Calculated properties

| crystal | symmetry | functional | result |
|---|---|---|---|
| V₂MoCr | F-43m | r2SCAN | nearest-neighbour V–Cr distance 2.58 Å; nearest-neighbour V–Mo distance 2.58 Å |
| Sc₃HfN₄ | Cmmm | r2SCAN | nearest-neighbour Hf–N distance 2.22 Å; nearest-neighbour Sc–N distance 2.25 Å |
| MgPd₈Ga₂ | C2/m | r2SCAN | nearest-neighbour Pd–Ga distance 2.48 Å; nearest-neighbour Mg–Pd distance 2.60 Å |
| NiIrCuGe | F-43m | r2SCAN | nearest-neighbour Ir–Cu distance 2.53 Å; nearest-neighbour Ni–Cu distance 2.53 Å; nearest-neighbour Ni–Ge distance 2.53 Å |